DFT results

| Crystal | Space group | System | Functional | Remark | ¹⁴N quadrupole coupling constant e²qQ/h [MHz] | Spin-up minus spin-down electron count in the atom's Voronoi cell [electrons] |
|---|---|---|---|---|---|---|
| aluminum nitride (AlN) | - | Ca at the Al position neighboring Zn at the Al position, charge +1, spin 3/2, about Cs symmetry, nucleus: N with 3 Al at 1.90 to 1.95 Å and 1 Ca at 2.22 Å, with the most spin, mean of 2 alike | r²SCAN on HSE06 geometries | a state with opposed spins is lower; the ground state is unsure | 4.55 | 0.673 |
| c-boron nitride | - | C at the N position neighboring C at the N position, charge +1, spin 1/2, about C2v symmetry, nucleus: N with 4 B at 1.54 to 1.57 Å, 2.43 Å from the atom with the most spin, mean of 2 alike | r²SCAN on HSE06 geometries | - | 0.17 | 0.067 |
| gallium nitride (GaN) | - | Be at the Ga position neighboring a Ga vacancy, charge -1, spin 3/2, about C1 symmetry, nucleus: N with 1 Be at 1.76 Å and 2 Ga at 1.93 Å, with the most spin | r²SCAN on HSE06 geometries | - | 4.23 | 0.840 |
| Si2N2O | Cmc21 | C on N's site next to O on N's site, charge +1, spin 1/2, about C1 symmetry, nucleus: N with 3 Si at 1.69 to 1.74 Å, 2.82 Å from the atom with the most spin | r²SCAN on HSE06 geometries | - | -2.04 | 0.036 |
| baddeleyite-type hafnia | - | In at the Hf position neighboring N at the O position, charge +3, spin 1/2, on the O site with 3 Hf at a mean 2.08 Å, about C1 symmetry, nucleus: N with 2 O at 1.34 to 1.37 Å and 2 Hf at 2.43 to 2.58 Å, part of the defect and with the most spin | r²SCAN on HSE06 geometries | - | 4.98 | 0.641 |
| β-silicon nitride | - | Si antisite on the N site neighboring a Si antisite on the N site, charge +1, spin 1/2, on the N site with 3 Si at a mean 1.73 Å and the N site with 3 Si at a mean 1.73 Å, about C3 symmetry, nucleus: N with 3 Si at 1.71 to 1.72 Å, 3.14 Å from the atom with the most spin, mean of 3 alike | r²SCAN on HSE06 geometries | this charge is never the stable one | -1.77 | 0.001 |